DFT results

formula & symmetry & theory & result \\
\hline
Mg2C3 (20-1) & C2/m, #12 & r2SCAN & surface energy 0.89 J/m² \\
GaSr4NaAs2Te3 & P21/c, #14 & r2SCANh & net moment 0.00 μB per atom \\